Computed values

[ωB97M-V/SMD//B3LYP-D4] intermediate species in Al–N bond rupture via NH₃ attack on Al(OH)₂(H₂O)-NHAl(OH)₂(H₂O) (a molecular model of AlN) in aqueous medium, 3 further explicit waters, etchant at 1 mol/L, a path on which the metal first binds the new group; at this point: with the bond whole and a new group other than water on the metal: Al-N WBO (bond to leaving group) = 0.44, charge of the central Al in Knizia's intrinsic atomic orbital scheme = 1.47 e, IAO charge on the leaving N = -1.05 e
[ωB97M-V/SMD//B3LYP-D4] the transition state in the aqueous cleavage of the Al-N bond of Al(OH)2(H2O)-NHAl(OH)2(H2O) (a cluster model of AlN) by OH⁻, 3 further explicit waters, etchant at 1 mol/L, hydrolysis; at this point: Al-N breaks: Al-N WBO (bond to leaving group) = 0.13, charge of the central Al in Knizia's intrinsic atomic orbital scheme = 1.50 e, IAO charge on the leaving N = -1.07 e
[ωB97M-V/SMD//B3LYP-D4] the first transition state in the aqueous cleavage of the Al-N bond of [Al(OH)3-NH2]⁻ (a cluster model of AlN in an alkali) by HF, 3 further explicit waters, etchant at 1 mol/L, a path on which the metal first binds the new group; at this point: Al-F forms: Al-N WBO (bond to leaving group) = 0.38, charge of the central Al in Knizia's intrinsic atomic orbital scheme = 1.47 e, IAO charge on the leaving N = -0.81 e, Wiberg bond order of the Al–F bond being formed = 0.10